| crystal | symmetry | method | remark | formation energy from the elements [eV atom⁻¹] |
|---|---|---|---|---|
| Zr3Si5C6Ge2 | P3m1 | rev-vdW-DF2 | - | -0.01 |
| SbInF6 | R-3 | RPA@r²SCAN | - | -2.43 |
| Ti3Ru2Ga3 | P-62m | r2SCAN | - | -0.53 |
| BaSeCl | C2/m | r2SCAN | - | -2.22 |
| Cr3Fe | Cmcm | r2SCAN | doubtful: it includes the strain energy of another functional's geometry | 0.37 |
| Hf3ZrRu4 | C2/m | BEEF-vdW | doubtful: it includes the strain energy of another functional's geometry | -0.78 |
| CaTl2Bi2 | P6_3/mmc | PBEsol | - | -0.19 |
| SbScO3 | R3m | RPA@r²SCAN | - | -2.58 |